Calculated properties

## an O vacancy with 2 La in place of 2 Hf beside it near the interface of monoclinic HfO2(001) on amorphous SiO2, 0.2 Å into the monoclinic HfO2 from interface 1
HSE06 hybrid DFT results
remark: one site in one model
net spin moment (charge state -2): 0.00 μB